Calculated properties

compound & system & theory & remark & result \\
\hline
a-GeO$_2$ & one NH3 molecule, at one cell's bottleneck, in a ring of 7 Ge and 7 O atoms, centred 1.79 Å from the nearest atom of the undisturbed glass, closest contact H to O 1.69 Å & transition-state theory on r²SCAN+rVV10 & not checked against measurements; a learned potential made the glass; may hold only below about 10^-8 Pa; a lower path may be missing; uncertain by an order of magnitude or more; a real film may be far more permeable & common logarithm of that cell's permeation coefficient in mol/(m s Pa) for a dilute gas at 25 °C -20.9 \\
x = 1.5 composition of a-SiOₓ modeled by Si$_{44}$O$_{66}$ & one HF molecule, at one cell's bottleneck, in a ring of 7 Si and 7 O atoms, centred 2.33 Å from the nearest atom of the undisturbed glass, closest contact H to O 1.53 Å & transition-state theory on r²SCAN+rVV10 & not checked against measurements; the glass is a bond-switching model; uncertain by an order of magnitude or more; a real film may be far more permeable & common logarithm of that cell's permeation coefficient in mol/(m s Pa) for a dilute gas at 200 °C -16.4; common logarithm of that cell's permeation coefficient in mol/(m s Pa) for a dilute gas at 400 °C -16.0; common logarithm of that cell's permeation coefficient in mol/(m s Pa) for a dilute gas at 900 °C -15.5 \\